With r2SCAN with semicore states, we obtain for a Zn atom (bonded to 4 O at 1.91 to 2.03 Å) in amorphous InGaZnO₄ (sample 6, generated by quenching, no defect introduced) (remark: such values missed their lab check; a learned potential made the glass) a ⁶⁷Zn quadrupolar coupling constant C_Q of 21.4 MHz.